Computed values

compound & symmetry & system & method & remark & result \\
\hline
SnAgAsTe3 & P2_1/m & - & r2SCAN & - & lattice constant a 8.851 Å; lattice constant b 4.168 Å; lattice constant c 9.800 Å; β of the conventional cell 101.1 ° \\
W3NbS3Se5 & P3m1 & substitutional N on the S site (N_S) (site 1 of 3), sublattice concentration 1/9 & r²SCAN+D3(BJ) & - & lattice constant a 3.280 Å; lattice constant c 25.37 Å; mean distance from the doped site to its 3 nearest neighbours 2.012 Å; change in volume per atom -0.748 % \\
beta-ZrSi & Cmcm & substitutional Sn on the Si site (Sn_Si), sublattice concentration 1/12 & r2SCAN & - & lattice constant a 3.796 Å; lattice constant b 10.03 Å; lattice constant c 3.796 Å; mean distance from the doped site to its 9 nearest neighbours 2.830 Å; change in volume per atom 2.540 % \\
BaGe7P12 & R-3 & Pb substituting for P (site 1 of 2), 1 in 24 & r2SCAN & - & lattice constant a 12.86 Å; lattice constant c 9.365 Å; mean distance from the doped site to its 3 nearest neighbours 2.706 Å; change in volume per atom 1.937 % \\
Al2Nb7HfC6 & P3m1 & substitutional B on the C site (B_C) (site 6 of 6), x_B = 4.17% & r2SCAN & - & lattice constant a 3.154 Å; lattice constant c 24.43 Å; mean distance from the doped site to its 6 nearest neighbours 2.272 Å; change in volume per atom 0.150 % \\
BiAg4Sb & F-43m & - & r2SCAN & - & lattice constant a 7.987 Å \\
Ag3PdLa4 & P4/mmm & - & r2SCAN & - & lattice constant a 3.766 Å; lattice constant c 15.19 Å \\
W3O8 & P2/c & - & r2SCAN & - & lattice constant a 5.046 Å; lattice constant b 5.744 Å; lattice constant c 10.47 Å; β of the conventional cell 118.8 ° \\
YbOBr & P4/nmm & nanosheet, layer number N = 1 & r²SCAN+D3(BJ) & - & lattice constant a 3.721 Å \\
Na4CoO4 & P-1 & N substituting for O (site 4 of 4), 1 in 16 & HSE06 & not the ground state & lattice constant a 5.698 Å; lattice constant b 5.695 Å; lattice constant c 8.626 Å; mean distance from the doped site to its nearest neighbour 1.656 Å; change in volume per atom 0.182 % \\
Al3Cu & R-3m & - & r2SCAN & - & lattice constant a 2.798 Å; lattice constant c 51.93 Å; density 4.090 g/cm³; mean distance to the nearest neighbour 2.660 Å; shortest distance between two atoms 2.574 Å \\
AlGa4InSb6 & P2 & substitutional Sn on the Sb site (Sn_Sb) (next to 1 Al, 2 Ga and 1 In), sublattice concentration 1/24 & r2SCAN & - & lattice constant a 6.198 Å; lattice constant b 6.202 Å; lattice constant c 9.838 Å; mean distance from the doped site to its 4 nearest neighbours 2.660 Å; change in volume per atom -0.014 % \\